DFT results

Hf4NiB (Pc) | r2SCAN | density 12.62 g/cc | formation energy with respect to competing phases 70 meV per atom | energy of cohesion 6.41 eV/atom | electronic density of states at the Fermi level N(EF) 0.67 per eV per atom